First-principles data

Cu₂O₉Pb₈ in No. 1, temperature: 300 by r2SCAN+U -> lattice thermal conductivity along c at 300 K by the Boltzmann equation in r2SCAN+U 0.71 W/(m K)
delafossite silver cobalt oxide in No. 166, temperature: 300 by r2SCAN+U -> lattice thermal conductivity along c at 300 K by the Boltzmann equation in r2SCAN+U 42.38 W/(m K)
AlBe₃CuO₅ in No. 160, temperature: 300, grain: 20 by r2SCAN+U -> lattice thermal conductivity along c at 300 K by the Boltzmann equation in r2SCAN+U 34.11 W/(m K)
CuO₂Rh in No. 194, temperature: 300 by r2SCAN+U -> lattice thermal conductivity along c at 300 K by the Boltzmann equation in r2SCAN+U 80.67 W/(m K)
Cu₂O₄Ra in No. 69, temperature: 300 by r2SCAN+U -> lattice thermal conductivity along c at 300 K by the Boltzmann equation in r2SCAN+U 5.44 W/(m K)
BaCu₂O₄ in No. 69, temperature: 300 by r2SCAN+U -> lattice thermal conductivity along c at 300 K by the Boltzmann equation in r2SCAN+U 4.18 W/(m K)
K2ZnV2O7 in P-421m, temperature: 300 by r2SCAN+U -> lattice thermal conductivity along c at 300 K by the Boltzmann equation in r2SCAN+U 0.64 W/(m K)
Be₂CoCuO₄ in No. 164, temperature: 300 by r2SCAN+U -> lattice thermal conductivity along c at 300 K by the Boltzmann equation in r2SCAN+U 61.76 W/(m K)
vanadium(V) oxide in No. 12, temperature: 300 by r2SCAN+U -> lattice thermal conductivity along c at 300 K by the Boltzmann equation in r2SCAN+U 1.11 W/(m K); vs expt.: V2O5 (Pmmn): thermal conductivity 4.4 W/(m K) (298 K)
potassium cuprate(III) in No. 63, temperature: 300 by r2SCAN+U -> lattice thermal conductivity along c at 300 K by the Boltzmann equation in r2SCAN+U 13.18 W/(m K)
CuO₂Tm in No. 166, temperature: 300 by r2SCAN+U -> lattice thermal conductivity along c at 300 K by the Boltzmann equation in r2SCAN+U 26.42 W/(m K)
AsCuO₄Zn in No. 144, temperature: 300 by r2SCAN+U -> lattice thermal conductivity along c at 300 K by the Boltzmann equation in r2SCAN+U 0.59 W/(m K)